Simulation summary

crystal, system, functional, remark, shortest distance from the molecule's Cl to the surface's Mo [Å], shortest distance from the molecule's Mo to the surface's Mo [Å], height of the precursor's Mo above the undisturbed layer's top heavy atom [Å], net Bader charge of the adsorbed molecule [e]
pristine Mo(110), "MoCl5 adsorbed on a full inhibitor layer of isopropanol (bound by iPrOH → C3H7O* + ½ H2; 3.9 per nm²), 1.54 nm² cell", r2SCAN+rVV10, "the inhibitors move aside, over an unknown barrier", 2.47, 2.57, -1.6, -2.33